- amorphous InGaZnO4 (cooled at 270 K/ps), O atom (bonded to 2 Ga and 1 Zn; 3.79 Å from the defect) at an O vacancy (charge 0; the missing O was bonded to 2 In and 1 Ga; nearest metals Ga at 1.1 Å, In at 2.0 Å, In at 3.0 Å, Zn at 3.2 Å and In at 3.6 Å): LAK on r²SCAN geometries (remark: such values missed their lab check; a learned potential made the glass; includes a lasting rearrangement of the glass) C_Q(¹⁷O) 4.74 MHz